| compound | space group | functional | formation energy from the elements [eV per atom] |
|---|---|---|---|
| ScBN2 | P-6m2 | DFT (LDA) | 0.1 |